DFT results

K5NaO2Cl2 [Amm2]
functional: r²SCAN+rVV10
average volume per atom: 24.4 Å³ per atom

LaMgAg [P-62m]
functional: r²SCAN
average volume per atom: 26.3 Å³ per atom

Tm6WO12 [R-3, rhombohedral]
functional: r²SCAN
average volume per atom: 12.8 Å³ per atom

RbCoOsP2 [I-4m2, tetragonal]
functional: r²SCAN
average volume per atom: 20.2 Å³ per atom

Pu3PtIn3Ge2 [P-62m, hexagonal]
functional: r²SCAN
average volume per atom: 23.0 Å³ per atom

CaZrPt [P4/nmm]
functional: r²SCAN
average volume per atom: 25.6 Å³ per atom

HgRuCl6 [C2/m, monoclinic]
functional: r²SCAN+rVV10
average volume per atom: 24.8 Å³ per atom

BaPdPuS3 [P21/m]
functional: r²SCAN
average volume per atom: 23.6 Å³ per atom